When H2O on Mo(110) with 5.3 preadsorbed Cl atoms per nm² (in-plane cell area 1.12 nm²) is calculated with rev-vdW-DF2, the shortest O–Mo bond length between adsorbate and surface is 2.27 Å and the adsorbate O–H bond length is 0.98 Å.